Relaxed structures from a DFT study of these cases:
- the reaction AlCl3* + PEt3(g) → AlCl3(PEt3)* at a top Al atom (originally bonded to 3 O) on bare α-Al2O3(0001)
- the reaction AlCl3(PEt3)* + 3 H* (on O) → Al vacancy holding 3 H + AlCl3(PEt3)(g) at a top Al atom (originally bonded to 3 O) on bare α-Al2O3(0001)
- the reaction Al* + 3 HCl(g) + PEt3(g) → Al vacancy holding 3 H + AlCl3(PEt3)(g) at a top Al atom (originally bonded to 3 O) on bare α-Al2O3(0001)
- the etch reaction 1/2 Al2O3(s) + 3 HCl(g) + PEt3(g) → AlCl3(PEt3)(g) + 1.5 H2O(g) of bulk Al2O3 (R-3c)
- a top Al atom (originally bonded to 3 O) carrying 3 Cl (the surface has 3 H on its O atoms) on bare α-Al2O3(0001)
- a top Al atom (originally bonded to 3 O) carrying 3 Cl and 1 PEt3 (the surface has 3 H on its O atoms) on bare α-Al2O3(0001)

They can include metastable forms and reference structures, such as a clean host or a free molecule. Learned potentials proposed many of the starting structures, and made any amorphous part.

A slab (Al56C6Cl3H18O84P), relaxed in r2SCAN+rVV10 with the first 35 atoms held:
168
Lattice="12.5758 0 0 -6.2879 10.891 0 0 0 27.5" pbc="T T F"
Al 0.001 0 6
Al 8.085 1.556 6
Al 3.594 3.112 6
Al -0.897 4.668 6
Al 7.187 6.224 6
Al 2.696 7.78 6
Al -1.796 9.335 6
O 11.002 0.59 6.137
O 1.299 1.069 6.137
O 3.871 1.453 6.137
O 6.511 2.146 6.137
O 9.383 2.625 6.137
O -0.621 3.009 6.137
O 2.019 3.702 6.137
O 4.892 4.181 6.137
O 7.464 4.565 6.137
O -2.472 5.258 6.137
O 0.401 5.737 6.137
O 2.972 6.121 6.137
O 5.612 6.814 6.137
O -4.091 7.293 6.137
O -1.519 7.677 6.137
O 1.121 8.369 6.137
O 3.994 8.848 6.137
O 6.565 9.233 6.137
O -3.37 9.925 6.137
O -0.498 10.404 6.137
O 2.074 10.789 6.137
Al 5.391 1.038 7.002
Al 0.899 2.594 7.002
Al 8.984 4.149 7.002
Al 4.492 5.705 7.002
Al 0.001 7.261 7.002
Al -4.491 8.817 7.002
Al 3.594 10.373 7.002
Al 2.696 0.516 7.279
Al 10.779 2.078 7.285
Al 6.295 3.632 7.278
Al 1.794 5.189 7.281
Al -2.697 6.74 7.288
Al 5.39 8.296 7.281
Al 0.9 9.855 7.285
O 4.283 0.062 8.284
O 6.797 0.552 8.285
O 9.597 0.925 8.281
O -0.213 1.615 8.288
O 2.295 2.118 8.28
O 5.107 2.489 8.27
O 7.876 3.173 8.269
O 10.387 3.67 8.277
O 0.612 4.049 8.287
O 3.364 4.737 8.269
O 5.887 5.231 8.26
O 8.702 5.599 8.267
O -1.109 6.293 8.289
O 1.398 6.788 8.289
O 4.192 7.161 8.279
O 6.969 7.847 8.279
O -3.082 8.345 8.287
O -0.283 8.715 8.293
O 2.476 9.395 8.29
O 4.993 9.887 8.283
O -4.773 10.269 8.286
Al 3.595 3.125 9.135
Al 8.096 1.566 9.17
Al -0.91 4.669 9.178
Al 7.19 6.215 9.155
Al 2.688 7.78 9.186
Al -1.783 9.337 9.176
Al 6.282 10.876 9.168
Al 5.425 1.04 9.591
Al 0.88 2.611 9.596
Al 8.994 4.15 9.622
Al 4.482 5.722 9.57
Al -0.003 7.256 9.592
Al -4.493 8.786 9.608
Al 3.587 10.37 9.588
O 3.871 1.667 10.42
O 6.724 2.043 10.434
O 4.689 4.095 10.42
O 7.457 4.777 10.428
O 5.775 6.698 10.443
O 8.314 7.164 10.434
O 8.375 0.099 10.501
O 11.184 0.468 10.474
O 1.123 0.958 10.47
O 9.205 2.511 10.465
O -0.628 3.227 10.459
O 2.193 3.562 10.5
O -2.279 5.145 10.475
O 0.226 5.64 10.498
O 2.974 6.323 10.488
O -1.514 7.894 10.507
O 1.273 8.259 10.512
O 3.807 8.757 10.489
O 6.605 9.471 10.498
O -3.182 9.824 10.472
O -0.709 10.326 10.52
Al 2.712 0.533 11.209
Al 10.791 2.068 11.429
Al 6.293 3.645 11.367
Al 1.786 5.165 11.501
Al -2.718 6.739 11.481
Al 5.415 8.284 11.465
Al 0.881 9.887 11.508
Al 3.607 3.115 11.704
Al 7.197 6.19 11.722
Al 8.121 1.587 11.758
Al -0.908 4.668 11.76
Al 2.692 7.779 11.771
Al -1.841 9.324 11.786
Al -6.251 10.887 11.777
O 5.148 2.687 12.448
O 6.799 7.724 12.511
O 9.634 1.143 12.633
O -0.356 1.547 12.573
O 7.705 3.15 12.554
O 10.51 3.557 12.576
O 0.614 4.203 12.647
O 3.2 4.6 12.631
O 6.055 5.094 12.581
O 8.711 5.805 12.609
O -1.299 6.202 12.612
O 1.572 6.662 12.643
O 4.214 7.359 12.623
O -3.014 8.268 12.641
O 2.292 9.312 12.641
O 5.203 9.783 12.626
O 4.106 0.039 12.702
O 6.972 0.499 12.654
O 2.495 1.913 12.65
H 8.913 4.859 12.678
Al -0.002 7.276 12.714
O -0.311 8.945 12.663
Al 3.617 10.365 12.74
Al 4.491 5.699 12.756
O -4.658 10.469 12.789
Al 5.457 1.143 13.072
Al 0.898 2.583 13.103
Al -4.598 8.701 13.25
H 7.418 3.276 13.458
H 10.547 3.282 13.492
Al 2.799 0.496 13.916
H -2.766 6.883 14.643
H -0.226 10.278 14.933
Cl 4.63 1.767 15.078
Cl 1.262 1.746 15.213
H -1.117 7.051 15.225
Cl 7.204 8.811 15.286
C -2.159 6.936 15.543
H -0.244 8.819 15.846
P -2.427 9.793 15.903
C -0.561 9.864 15.884
H -2.218 5.971 16.051
C -2.58 8.041 16.494
H -3.604 7.887 16.823
H 1.218 10.583 16.856
C 0.143 10.557 17.045
H 6.094 0.693 17.176
H -4.118 10.836 17.185
H 3.683 0.795 17.382
H -1.939 8.027 17.383
C -3.055 10.693 17.395
H -0.007 10.025 17.984
H -3.461 9.12 18.847
C -2.904 10.053 18.772
H -1.865 9.848 19.031
H -3.302 10.733 19.528

A slab (Al56C6Cl3H18O84P), relaxed in r2SCAN+rVV10 with the first 35 atoms held:
168
Lattice="12.5758 0 0 -6.2879 10.891 0 0 0 27.5" pbc="T T F"
Al 0.001 0 6
Al 8.085 1.556 6
Al 3.594 3.112 6
Al -0.897 4.668 6
Al 7.187 6.224 6
Al 2.696 7.78 6
Al -1.796 9.335 6
O 11.002 0.59 6.137
O 1.299 1.069 6.137
O 3.871 1.453 6.137
O 6.511 2.146 6.137
O 9.383 2.625 6.137
O -0.621 3.009 6.137
O 2.019 3.702 6.137
O 4.892 4.181 6.137
O 7.464 4.565 6.137
O -2.472 5.258 6.137
O 0.401 5.737 6.137
O 2.972 6.121 6.137
O 5.612 6.814 6.137
O -4.091 7.293 6.137
O -1.519 7.677 6.137
O 1.121 8.369 6.137
O 3.994 8.848 6.137
O 6.565 9.233 6.137
O -3.37 9.925 6.137
O -0.498 10.404 6.137
O 2.074 10.789 6.137
Al 5.391 1.038 7.002
Al 0.899 2.594 7.002
Al 8.984 4.149 7.002
Al 4.492 5.705 7.002
Al 0.001 7.261 7.002
Al -4.491 8.817 7.002
Al 3.594 10.373 7.002
Al 2.699 0.514 7.283
Al 10.775 2.075 7.28
Al 6.289 3.63 7.286
Al 1.803 5.191 7.284
Al -2.694 6.744 7.282
Al 5.387 8.296 7.283
Al 0.898 9.855 7.285
O 4.27 0.071 8.284
O 6.793 0.563 8.282
O 9.596 0.931 8.273
O -0.211 1.611 8.282
O 2.304 2.114 8.291
O 5.1 2.485 8.284
O 7.88 3.177 8.273
O 10.406 3.668 8.295
O 0.609 4.041 8.279
O 3.373 4.712 8.309
O 5.886 5.223 8.283
O 8.71 5.608 8.275
O -1.111 6.29 8.274
O 1.4 6.782 8.273
O 4.199 7.151 8.276
O 6.973 7.853 8.274
O -3.091 8.35 8.276
O -0.288 8.711 8.272
O 2.476 9.394 8.28
O 4.989 9.891 8.278
O -4.789 10.286 8.296
Al 8.092 1.562 9.167
Al 3.608 3.089 9.206
Al -0.887 4.696 9.183
Al 7.192 6.239 9.162
Al 2.691 7.77 9.175
Al -1.793 9.34 9.169
Al 6.261 10.876 9.191
Al 0.898 2.59 9.493
Al 5.399 1.028 9.619
Al 9.014 4.15 9.609
Al 4.484 5.706 9.612
Al -0.001 7.268 9.584
Al -4.49 8.826 9.587
Al 3.573 10.363 9.582
O 7.489 4.81 10.409
O 5.796 6.705 10.45
O -0.687 10.284 10.446
O 8.359 0.112 10.471
O 11.157 0.465 10.471
O 1.106 1.047 10.54
O 3.919 1.679 10.538
O 6.681 2.073 10.459
O 9.187 2.518 10.467
O -0.556 3.173 10.524
O 2.131 3.544 10.526
O 4.708 4.026 10.503
O -2.258 5.129 10.477
O 0.218 5.649 10.467
O 2.962 6.322 10.462
O 8.301 7.213 10.477
O -1.515 7.878 10.472
O 1.285 8.255 10.481
O 3.8 8.75 10.468
O 6.572 9.455 10.488
O -3.207 9.825 10.473
Al 6.362 3.716 11.295
Al 2.724 0.511 11.524
Al 10.723 2.055 11.468
Al 1.81 5.196 11.504
Al -2.696 6.729 11.474
Al 5.375 8.273 11.474
Al 0.877 9.875 11.464
Al -1.804 9.331 11.737
Al 8.052 1.575 11.759
Al -0.912 4.702 11.781
Al 7.172 6.193 11.758
Al 2.694 7.776 11.752
Al 6.258 10.883 11.8
Al 3.635 3.068 11.853
Al 0.874 2.592 12.112
O 7.607 3.127 12.525
O 6.001 5.063 12.534
O 6.914 0.473 12.572
O 9.566 1.146 12.641
O -0.427 1.55 12.594
O 2.424 2.002 12.603
O 10.49 3.578 12.587
O 0.617 4.235 12.587
O 3.235 4.634 12.6
O 8.709 5.795 12.585
O -1.291 6.214 12.637
O 1.579 6.674 12.642
O 4.211 7.352 12.587
O 6.774 7.716 12.626
O -2.923 8.216 12.607
O -0.288 8.939 12.627
O 2.274 9.305 12.613
O 5.139 9.772 12.637
O -4.783 10.451 12.628
O -2.197 10.839 12.604
H 8.942 4.862 12.7
Al -4.501 8.789 12.735
Al 0.007 7.283 12.765
Al 3.565 10.375 12.775
Al 4.489 5.736 13.042
O 4.964 2.572 13.17
Al 5.398 0.806 13.284
H -1.889 3.292 13.482
H 7.485 3.291 13.466
H 1.614 4.204 14.636
H 1.24 1.316 14.709
H 2.749 0.484 14.796
Al 4.937 3.164 14.853
Cl 4.517 5.461 15.256
C 2.033 1.035 15.402
Cl 5.384 0.53 15.455
H -0.226 2.733 15.484
Cl 6.918 3.378 15.678
C 1.587 3.921 15.694
P 2.834 2.604 15.917
H -0.491 4.404 15.972
C 0.167 3.542 16.103
H -5.328 10.203 16.088
H 1.942 4.788 16.255
C 1.486 0.163 16.526
H 0.099 3.235 17.149
H 0.769 0.691 17.157
H -4.009 10.662 17.164
C 3.136 2.48 17.721
H 3.723 1.571 17.873
H 4.859 3.801 17.891
H 3.313 4.615 18.136
H 2.171 2.322 18.211
C 3.858 3.687 18.312
H 3.966 3.565 19.39

A slab (Al56C6Cl3H18O84P), relaxed in r2SCAN+rVV10 with the first 35 atoms held:
168
Lattice="12.5758 0 0 -6.2879 10.891 0 0 0 27.5" pbc="T T F"
Al 0.001 0 6
Al 8.085 1.556 6
Al 3.594 3.112 6
Al -0.897 4.668 6
Al 7.187 6.224 6
Al 2.696 7.78 6
Al -1.796 9.335 6
O 11.002 0.59 6.137
O 1.299 1.069 6.137
O 3.871 1.453 6.137
O 6.511 2.146 6.137
O 9.383 2.625 6.137
O -0.621 3.009 6.137
O 2.019 3.702 6.137
O 4.892 4.181 6.137
O 7.464 4.565 6.137
O -2.472 5.258 6.137
O 0.401 5.737 6.137
O 2.972 6.121 6.137
O 5.612 6.814 6.137
O -4.091 7.293 6.137
O -1.519 7.677 6.137
O 1.121 8.369 6.137
O 3.994 8.848 6.137
O 6.565 9.233 6.137
O -3.37 9.925 6.137
O -0.498 10.404 6.137
O 2.074 10.789 6.137
Al 5.391 1.038 7.002
Al 0.899 2.594 7.002
Al 8.984 4.149 7.002
Al 4.492 5.705 7.002
Al 0.001 7.261 7.002
Al -4.491 8.817 7.002
Al 3.594 10.373 7.002
Al 2.695 0.519 7.28
Al 10.782 2.076 7.285
Al 6.288 3.63 7.283
Al 1.797 5.186 7.285
Al -2.693 6.74 7.28
Al 5.388 8.299 7.283
Al 0.899 9.855 7.285
O 4.272 0.062 8.283
O 6.794 0.565 8.291
O 9.594 0.931 8.285
O -0.221 1.617 8.281
O 2.299 2.107 8.275
O 5.104 2.487 8.274
O 7.866 3.18 8.286
O 10.381 3.672 8.279
O 0.61 4.046 8.28
O 3.388 4.731 8.282
O 5.891 5.225 8.285
O 8.7 5.609 8.28
O -1.109 6.283 8.279
O 1.402 6.784 8.279
O 4.204 7.162 8.28
O 6.972 7.845 8.274
O -3.087 8.337 8.276
O -0.285 8.708 8.272
O 2.478 9.399 8.285
O 4.997 9.898 8.293
O -4.782 10.263 8.277
Al 3.59 3.102 9.148
Al 0.007 0.004 9.186
Al 8.089 1.567 9.176
Al -0.897 4.665 9.174
Al 7.184 6.232 9.161
Al 2.695 7.776 9.177
Al -1.788 9.332 9.162
Al 5.395 1.029 9.609
Al 0.891 2.596 9.607
Al 9.002 4.151 9.607
Al 4.486 5.708 9.606
Al 0.007 7.253 9.576
Al -4.497 8.814 9.555
Al 3.584 10.378 9.58
O 2.208 3.602 10.432
O -0.685 10.28 10.445
O 8.359 0.115 10.494
O 11.166 0.482 10.503
O 1.097 0.959 10.452
O 3.906 1.675 10.486
O 6.659 2.065 10.495
O 9.179 2.523 10.47
O -0.637 3.222 10.464
O 4.733 4.039 10.489
O 7.491 4.816 10.453
O -2.281 5.141 10.471
O 0.216 5.644 10.491
O 2.971 6.334 10.461
O 5.792 6.71 10.456
O 8.297 7.212 10.483
O -1.504 7.866 10.472
O 1.281 8.254 10.486
O 3.8 8.773 10.484
O 6.594 9.423 10.506
O -3.22 9.79 10.469
Al 6.35 3.713 11.347
Al 2.692 0.523 11.446
Al 10.764 2.084 11.446
Al -2.688 6.71 11.429
Al 1.796 5.165 11.471
Al 5.376 8.296 11.483
Al 0.87 9.874 11.477
Al 3.576 3.099 11.705
Al -1.805 9.317 11.734
Al 0.003 0.057 11.794
Al 8.061 1.584 11.769
Al -0.914 4.654 11.765
Al 7.141 6.215 11.751
Al 2.684 7.775 11.754
O 2.447 1.996 12.513
Al -4.509 8.829 12.545
O -2.211 10.842 12.536
O 6.899 0.494 12.617
O 9.592 1.155 12.631
O 7.606 3.115 12.603
O 10.476 3.558 12.594
O 0.607 4.221 12.626
O 3.214 4.613 12.57
O 5.99 5.093 12.57
O 8.692 5.749 12.576
O -1.313 6.182 12.635
O 1.577 6.656 12.627
O 4.207 7.368 12.595
O 6.778 7.728 12.639
O -2.936 8.192 12.599
O -0.293 8.921 12.63
O 2.271 9.314 12.618
O 5.17 9.803 12.625
O -4.767 10.495 12.62
O -0.373 1.593 12.674
H 8.341 3.752 12.667
Al -0.003 7.253 12.706
Al 3.583 10.376 12.688
Al 4.447 5.736 13.01
Al 0.969 2.608 13.071
O 4.909 2.627 13.093
Al 5.333 0.88 13.18
H 10.661 3.243 13.48
H 8.9 6.068 13.456
H 7.678 4.526 14.516
Al 4.391 3.067 14.743
H 7.748 1.021 14.856
H 8.88 2.341 15.003
Cl 4.152 5.425 15.227
Cl 2.17 2.835 15.294
Cl 4.83 0.761 15.386
C 7.468 4.825 15.544
H 6.856 5.726 15.471
C 8.353 1.576 15.572
H -3.284 5.924 15.883
H 9.098 0.891 15.984
P 6.378 3.515 16.203
H 9.417 4.229 16.328
C 8.748 5.09 16.332
C 7.515 2.166 16.698
H 6.911 1.394 17.179
H 8.546 5.36 17.371
H 8.156 2.601 17.471
H 5.444 5.149 17.691
H 3.768 3.297 17.778
C 5.782 4.121 17.83
C 4.661 3.259 18.406
H 4.958 2.213 18.498
H 6.641 4.146 18.507
H 4.378 3.613 19.399

A molecule (AlC6Cl3H15P), relaxed in r2SCAN+rVV10:
26
AlC6Cl3H15P
Al -2.484 0.236 -0.983
Cl -2.125 -0.224 -3.024
Cl -3.68 -1.169 0.068
Cl -2.952 2.271 -0.602
P -0.325 -0.055 0.045
C -0.203 0.886 1.604
C 1.154 0.846 2.299
C 0.021 -1.796 0.466
C -0.112 -2.735 -0.732
C 1.045 0.493 -1.026
C 0.962 1.978 -1.37
H -0.5 1.91 1.366
H -0.993 0.491 2.25
H 1.939 1.271 1.672
H 1.12 1.427 3.221
H 1.446 -0.171 2.563
H 1.02 -1.857 0.906
H -0.7 -2.067 1.242
H 0.084 -3.762 -0.423
H 0.597 -2.486 -1.522
H -1.115 -2.695 -1.155
H 1.993 0.243 -0.541
H 0.974 -0.109 -1.936
H 1.046 2.604 -0.481
H 1.772 2.252 -2.048
H 0.017 2.218 -1.86

A molecule (AlC6Cl3H15P), relaxed in r2SCAN+rVV10:
26
AlC6Cl3H15P
Al -0.203 -0.932 -2.281
Cl -1.098 0.592 -3.455
Cl 1.799 -1.428 -2.804
Cl -1.48 -2.59 -1.94
P 0.202 0.106 -0.139
C -1.287 0.705 0.734
C -2.193 -0.408 1.253
C 1.12 -0.976 1.021
C 0.768 -2.459 0.954
C 1.292 1.569 -0.282
C 0.651 2.782 -0.948
H -0.954 1.356 1.55
H -1.824 1.333 0.018
H -1.7 -0.991 2.032
H -3.098 0.02 1.684
H -2.486 -1.089 0.454
H 2.175 -0.834 0.771
H 0.974 -0.569 2.027
H -0.291 -2.642 1.134
H 1.008 -2.871 -0.025
H 1.34 -3.009 1.703
H 1.633 1.81 0.731
H 2.166 1.233 -0.845
H -0.193 3.159 -0.37
H 0.296 2.544 -1.95
H 1.381 3.588 -1.028
